{"formula": "rubidium cadmium tin chloride RbCdSnCl5", "sg": "C2/c, no. 15", "xc": "r2SCAN+rVV10", "field gradient Vzz (Rb) [×10²¹ V/m²]": 4.08, "field gradient's asymmetry (Rb)": 0.10, "quadrupole coupling size (Rb) [MHz]": 13.2, "highest NQR line (Rb) [MHz]": 6.60, "field gradient Vzz (Cd) [×10²¹ V/m²]": -4.29, "field gradient's asymmetry (Cd)": 0.94}
{"formula": "intermetallic CrFe3Rh4", "sg": "P4/mmm, no. 123", "xc": "r2SCAN meta-GGA", "field gradient Vzz (Cr) [×10²¹ V/m²]": -1.51, "field gradient's asymmetry (Cr)": 0.34, "quadrupole coupling size (Cr) [MHz]": 5.48, "highest NQR line (Cr) [MHz]": 2.79, "field gradient Vzz (Rh) [×10²¹ V/m²]": -1.31, "field gradient's asymmetry (Rh)": 0.11}
{"formula": "sodium terbium scandium telluride Na3Tb2ScTe6", "sg": "C2/m, no. 12", "xc": "r2SCAN+rVV10", "field gradient Vzz (Sc) [×10²¹ V/m²]": -0.46, "field gradient's asymmetry (Sc)": 0.19, "quadrupole coupling size (Sc) [MHz]": 2.46, "highest NQR line (Sc) [MHz]": 0.524}
{"formula": "RbNp2F8", "sg": "C2/m", "xc": "r2SCAN+U", "field gradient Vzz (Rb) [×10²¹ V/m²]": 1.36, "field gradient's asymmetry (Rb)": 0.64, "quadrupole coupling size (Rb) [MHz]": 4.39, "highest NQR line (Rb) [MHz]": 2.34}
{"formula": "Sc3RhPdPtGa3", "sg": "P-6, no. 174", "xc": "r2SCAN meta-GGA", "field gradient Vzz (Pd) [×10²¹ V/m²]": 16.1, "field gradient's asymmetry (Pd)": 0.00, "quadrupole coupling size (Pd) [MHz]": 257, "highest NQR line (Pd) [MHz]": 77.2, "field gradient Vzz (Ga) [×10²¹ V/m²]": 4.73, "field gradient's asymmetry (Ga)": 0.15}
{"formula": "intermetallic Ti2IrZn", "sg": "Cmcm, no. 63", "xc": "r2SCAN meta-GGA", "field gradient Vzz (Ti) [×10²¹ V/m²]": 2.68, "field gradient's asymmetry (Ti)": 0.84, "quadrupole coupling size (Ti) [MHz]": 16.0, "highest NQR line (Ti) [MHz]": 3.17, "field gradient Vzz (Zn) [×10²¹ V/m²]": 2.38, "field gradient's asymmetry (Zn)": 0.09}
{"formula": "yttrium scandium zirconium nitride Y2ScZr3N6", "sg": "C2/m, no. 12", "xc": "r2SCAN meta-GGA", "field gradient Vzz (Y) [×10²¹ V/m²]": -1.35, "field gradient's asymmetry (Y)": 0.01, "field gradient Vzz (Sc) [×10²¹ V/m²]": -0.48, "field gradient's asymmetry (Sc)": 0.34, "quadrupole coupling size (Sc) [MHz]": 2.53, "highest NQR line (Sc) [MHz]": 0.536}
{"formula": "manganese vanadium chloride Mn5VCl12", "sg": "C2/m, no. 12", "xc": "r2SCAN+U+rVV10", "field gradient Vzz (V) [×10²¹ V/m²]": 0.01, "field gradient's asymmetry (V)": 0.25, "quadrupole coupling size (V) [MHz]": 0.012, "highest NQR line (V) [MHz]": 0.003}